crystal & space group & theory & reflectance at 450 nm [%] & reflectance at 550 nm [%] & reflectance at 633 nm [%] & reflectance at 650 nm [%] \\
\hline
Pd$_5$Mg$_2$P & Pbam & r2SCAN meta-GGA & 56 & 57 & 59 & 59 \\
GaPd$_3$Y$_2$Ge$_4$ & P-4m2 & r2SCAN meta-GGA & 52 & 48 & 53 & 53 \\
HfMnNi6 & P4/mmm & r2SCAN meta-GGA & 58 & 61 & 59 & 58 \\
Al$_4$TiSc & F-43m & r2SCAN meta-GGA & 53 & 61 & 61 & 61 \\
ZrNiPdAl & P63mc & r2SCAN meta-GGA & 49 & 46 & 40 & 39 \\
AlYLa$_6$ & P4/mmm & r2SCAN meta-GGA & 70 & 71 & 70 & 70 \\
LaY4Al2 & R-3m & r2SCAN meta-GGA & 55 & 59 & 57 & 57 \\
W$_2$SiP & P4mm & r2SCAN meta-GGA & 51 & 49 & 45 & 44 \\
In$_6$Au$_3$Sr$_2$ & P-62m & r2SCAN meta-GGA & 58 & 59 & 61 & 62 \\
Zr3NiRh2Ga3 & P-62m & r2SCAN meta-GGA & 53 & 54 & 55 & 54 \\
TlPd$_6$Ti & P4/mmm & r2SCAN meta-GGA & 65 & 67 & 63 & 63 \\
In$_6$ZrHf$_5$ & Immm & r2SCAN meta-GGA & 45 & 48 & 49 & 49 \\
HoMnGe & Pnma & r2SCAN meta-GGA & 47 & 44 & 43 & 45 \\
GaCrCo$_2$ & P4/mmm & r2SCAN meta-GGA & 58 & 56 & 53 & 52 \\
AlPd$_3$Sc$_4$ & P4/mmm & r2SCAN meta-GGA & 34 & 46 & 54 & 55 \\
Y4COS2 & P2/m & r2SCAN meta-GGA & 22 & 17 & 26 & 32 \\
CoMnZrP$_2$ & I-4m2 & r2SCAN meta-GGA & 44 & 46 & 45 & 46 \\
BiPd$_{14}$Ca & P4/mmm & r2SCAN meta-GGA & 57 & 62 & 65 & 66 \\
Ga$_3$AgLa$_3$Ge$_2$ & P-62m & r2SCAN meta-GGA & 55 & 61 & 61 & 61 \\
In$_{11}$Mg$_3$ & Immm & r2SCAN meta-GGA & 86 & 86 & 85 & 85 \\
Ga$_3$AuBa & Cmcm & r2SCAN meta-GGA & 53 & 53 & 57 & 58 \\
VPrGe$_3$ & P6$_3$/mmc & r2SCAN meta-GGA & 55 & 57 & 56 & 56 \\
Y4GaSe3 & Pm-3m & r2SCAN meta-GGA & 35 & 30 & 41 & 43 \\
Zn$_3$Mg$_9$Sr & C2/m & r2SCAN meta-GGA & 80 & 80 & 80 & 80 \\